First-principles data

formula  symmetry  case  method  remark  result
gas-phase DEA reaction ZnFI + e⁻ → ZnF⁻ + I  -  -  PBE0-D3(BJ)//ωB97X-D3(BJ)  not checked against measurements  0 K thermochemical threshold energy 1.35 eV
Si–Si bond cleavage by aqueous F⁻ at the (100)-like Si(OH)F-Si edge site of the H-terminated Si10 cage cluster  -  3 further explicit waters, etchant at 1 mol/L, associative path  ωB97M-V/SMD//B3LYP-D4  this method missed its lab check; the change with temperature is unreliable  largest free energy barrier at 80 °C measured from the reactants or any preceding minimum 31.6 kJ/mol; log10 of the reaction rate per bond in 1/s from the Eyring equation at 80 °C with 1 M etchant 8.2
gas-phase dissociative ionization e⁻ + MoO2(OMe) → MoO(OMe)⁺ + O + 2 e⁻  -  -  r²SCAN-D4//ωB97X-D3(BJ)  not checked against measurements  0 K thermochemical threshold energy 14.29 eV
a-Si3N4 with an areal density of 4.3 per nm² for NH2 and 4.3 per nm² for NH  -  reaction [C2H3O2]* + Ru(dmpd)2 → dmpd* + [C2H3O2]Ru(dmpd) (Ru(dmpd)2 = bis(2,4-dimethylpentadienyl)ruthenium) at a full inhibitor layer of acetic acid (bound by AcOH + NH2* → C2H3O2* + NH3; 4.3 per nm²), less one molecule per cell,, 1.16 nm² cell, gas at 10 Pa  transition-state theory on HSE06-D3(BJ)//r²SCAN+rVV10  not checked against measurements; from a constrained structure, not a true saddle; its edge-sharing tetrahedra may be unusually reactive; one patch of a glass that a learned potential made; the final products' energy is unknown; the slab has a lower form; with estimated vibrations  log10 of the net rate per site in s⁻¹ at 150 °C, for this reaction in the absence of competing ones -48.5; log10 of the net rate per site in s⁻¹ at 250 °C, for this reaction in the absence of competing ones -39.7; log10 of the net rate per site in s⁻¹ at 350 °C, for this reaction in the absence of competing ones -33.6
cyclo[C(CH2CH3)(SiCl3)CHCHCHCH](ads) → cyclo[C(CH2CH3)(SiCl2)CHCHCHCH](ads) + Cl(ads) on the mixed Ru/Si-terminated (110) surface of CsCl-structured RuSi  -  -  rev-vdW-DF2  this method missed its lab check  reaction barrier measured from the adsorbed reactant 0.55 eV; TS energy vs. gas-phase reactant -0.45 eV
amorphous In-Ga-Zn oxide (In:Ga:Zn = 4:2:3)  -  O atom (bonded to 1 In and 2 Ga; 3.06 Å from the defect) at an O vacancy holding one H (charge +1; as H on metal; the missing O was bonded to 2 In and 1 Zn; nearest metals In at 2.0 Å, Zn at 2.1 Å, In at 2.1 Å, Ga at 3.5 Å and In at 3.5 Å)  DFT (r2SCAN)  not checked against measurements; a learned potential made the glass; without the cell's charged background, about 0.2 eV higher per unit of positive charge; with the core hole its sign may differ  initial-state chemical shift of the O 1s binding energy from its mean in the defect-free film -0.10 eV; O 1s binding energy shift without final-state effects, relative to the same atom in the absence of the defect 0.08 eV
an isolated pair of neutral W and Re atoms  -  lowest electronic state found, spin-unrestricted  scalar-relativistic ωB97M-V  unlike r2SCAN's  net number of unpaired electrons at 0.6 Å 3
gaseous SbHMe⁺  -  singlet, cation of: hydrido(methyl)antimony  ωB97X-D3(BJ)  -  zero point energy (ZPE) 1.138 eV; lowest normal-mode frequency (harmonic) 132 cm⁻¹; highest vibrational frequency in the harmonic approximation 3203 cm⁻¹
Mo(110), with half a layer of O in threefold hollows (2×1)  -  one impact of a neutral 25 eV Ar atom, incident along the normal, aimed at a point 0.1 Å from the highest Mo atom, on a line that passes 1.77 Å from O 1.1 Å above the top and 1.78 Å from O 1.1 Å above the top, slab at 0 K  r²SCAN molecular dynamics  one trajectory, not a mean  final E_k(remaining atoms) at t = 338 fs 4.52 eV; potential-energy increase ΔE_p in the final frame, at 338 fs 8.39 eV; energy dissipated by the damping representing the surrounding solid by the end of the 338 fs run 4.09 eV
hexagonal SiC  No. 186  brittle cleavage parallel to the (10-10) crystallographic plane, 4H polytype, cut between atomic planes 0.89 Å apart, with Si and C outermost on both sides  DFT (r2SCAN)  -  cohesive stress at a rigid separation of 0.15 Å 33.5 GPa; cohesive stress at a rigid separation of 0.3 Å 49.5 GPa; cohesive stress at a rigid separation of 0.45 Å 55.5 GPa; cohesive stress at a rigid separation of 0.54 Å 56.3 GPa; cohesive stress at a rigid separation of 0.6 Å 56.0 GPa; cohesive stress at a rigid separation of 0.8 Å 52.4 GPa
interstitial H near the interface of pseudomorphic Si0.75Ge0.25 on Si(001)  -  4.1 Å into the Si from interface 1, bonded to 2 Si at charge +1, bonded to 1 Si at charge -1  hybrid DFT (HSE06)  one site in one model; its depth differs with its charge; this method missed its lab check; includes rebonding  offset ΔQ of the potential energy minima in the configuration coordinate diagram, +1/-1 5.0 amu^½ Å
RhCl(CO)2 adsorbed on NH-precovered Rh(111) with 4.0 NH per nm²  -  1.01 nm² cell  rev-vdW-DF2  -  net Bader charge of the adsorbate -0.67 e; ΔΦ_ads 0.69 eV; top harmonic vibrational frequency of the adsorbed species 1789 cm⁻¹